CeSn₃S₈ (Pm3̄m, No. 221)
functional: SevenNet-0 (machine-learned potential)
formation energy: -0.45 eV/atom

Ca₃IrIn₃Ge₂ (P6̄2m, No. 189)
functional: PET-OMAD-S (machine-learned potential)
formation energy: -0.56 eV/atom